Computed values

PBEsol predicts that Si defect model 144902 (atoms added: 2 B and 1 Pt, atoms removed: 1 Si, net charge: −2) has an energy referenced to the starting point of 0.89 eV.